formula	system	method	remark	result
amorphous InGaZnO4 of low density (5.24 g/cm³)	In atom (bonded to 4 O at 2.04 to 2.10 Å), defect-free, quenched sample 8	r2SCAN with semicore states	such values missed their lab check, which had only other elements; a learned potential made the glass	quadrupole coupling constant C_Q of ¹¹⁵In -225 MHz
α-cristobalite SiO2(101) with 4.9 single silanols per nm²	surface O atom (bonded to Si, and to Nb of the adsorbate; 0.1 Å below the adsorbate-free surface's top heavy atom) beside reacted Nb(NtBu)(NEt2)3 (turned into C16H41N4Nb (with H2 from the slab, on O)), coverage 0.61 per nm²	HSE06 ΔSCF on r2SCAN+rVV10 geometries	its lab check passed, but had no case like this; other products may be lower	O 1s binding energy (referenced to the vacuum level of the adsorbate-free surface, calibrated to one measured line) 536.44 eV; ΔBE(O 1s) vs. the substrate peak -1.51 eV
cyclo[CH2CH2CH2CH2CH2CH2]* → cyclo[CH2CH2CH2CH2CH2CH]* + H* on Ru(10-11)	-	optB88-vdW//rev-vdW-DF2	not checked against measurements	energy of reaction with all species adsorbed separately -0.14 eV
Si(100)-(2×1), with one NH2 and one H on each dimer, and every NH2 on the same side of the row	band of the wag of NH2 bonded to Si (mixed with the Si-N stretch of NH2 bonded to Si; 4 modes per cell) at the reacting site before the step N-H* + HfCl4 → N-HfCl3* + HCl, 1.2 nm² cell	r2SCAN+rVV10	-	relative contribution of the named vibration to the band 64 %
unsupported (-111) nanosheet comprising 5 cationic layers of m-HfO2 (P21/c)	after adsorption of 1 H2O per 44 Å² on each of the two surfaces	r2SCAN+rVV10	not checked against measurements	mean effective coordination number CN_eff for cation plane 1 from the top surface and its counterpart from the bottom surface 6.5; mean effective coordination number CN_eff for cation plane 2 from the top surface and its counterpart from the bottom surface 6.8; mean effective coordination number CN_eff for cation plane 3 from the top surface and its counterpart from the bottom surface 6.7
beta-trisilicon tetranitride	silicon–hydrogen complex (Si_N–H_i), charge -1, spin 1/2, on the N site with 3 Si at a mean 1.74 Å, about C1 symmetry, nucleus: N with 3 Si at 1.71 to 1.77 Å, 3.26 Å from the atom with the most spin	hybrid DFT (HSE06)	this charge is never the stable one	smallest-magnitude principal value of the ¹⁴N hyperfine tensor 13.1 MHz; ¹⁴N HFC principal value Aii (second largest in magnitude) 13.2 MHz; ¹⁴N HFC tensor principal value of greatest magnitude 16.7 MHz; core-polarization correction to the ¹⁴N Fermi-contact hyperfine coupling -0.82 MHz
amorphous Al2O3 on bixbyite In2O3(001)	Al atom (bonded to 5 O at 1.84 to 1.96 Å; 5.8 Å into the amorphous Al2O3 from the interface) in a stack	hybrid DFT (HSE06)	one small model of the interface	ground-state intrinsic atomic orbital charge q_IAO of Al 1.33 e
GaN(10-10), with one NH2 on each top Ga and one H on each top N	etch step *Ga + *NH2 + HF(g) → *Ga-F + NH3(g) (HF turning NH2 into NH3), 0.99 nm² cell	r2SCAN+rVV10	-	dipole moment change Δμz per cell (z pointing out of the surface, after minus before the step, any volatile product removed) -0.16 e Å